Ti<sub>6</sub>Co<sub>5</sub>Pt (space group Immm, #71) by r2SCAN meta-GGA => volume per atom 14 Å³/atom
CoTi<sub>2</sub>S<sub>4</sub> (space group Fd-3m, #227) by r2SCAN meta-GGA => volume per atom 18 Å³/atom
Ag<sub>5</sub>Zn (space group R-3c, #167) by r2SCAN meta-GGA => volume per atom 17 Å³/atom
BaMg<sub>9</sub>Pt<sub>2</sub> (space group I4<sub>1</sub>/amd, #141) by r2SCAN meta-GGA => volume per atom 22 Å³/atom
CuGa2O4 (space group P4122) by r2SCAN+U => volume per atom 10 Å³/atom
LiTl<sub>2</sub>CuSe<sub>2</sub> (space group Ibam, #72) by r2SCAN+rVV10 => volume per atom 23 Å³/atom
NaTlPo (space group P4/nmm) by r2SCAN+rVV10 => volume per atom 33 Å³/atom
TaNbRuRh (space group I-4m2) by r2SCAN meta-GGA => volume per atom 16 Å³/atom